Simulation summary

| Crystal | Symmetry | System | Functional | Work function [eV] | expt. |
|---|---|---|---|---|---|
| (010)-oriented monoclinic SnSi₃CGe₃ surface | Cm, monoclinic | 5.8 Å slab | PBEsol | 4.88 | - |
| NiAs-type CrTe | P63/mmc | (10-10) surface, 3.6 Å film | PBE | 4.59 | - |
| (100)-oriented β-elemental tin surface | - | 8.9 Å slab | PBEsol | 4.21 | work function 4.4 eV ((100) face) |
| palladium phosphide Pd₃P | - | slab cut parallel to the (010) plane, ~7 Å thick, outermost Pd replaced by Sc | PBEsol | 3.00 | - |